Computed values

Crystal, Symmetry, Functional, Remark, Energy relative to the composition-weighted average of Ba3CaMg2 and Eu3CaMg2 in their P4/mmm forms [meV per atom]
BaEu5Ca2Mg4, I4/mmm, GGA-PBEsol, doubtful: the cell and its end members may not have kept one structure, 14.74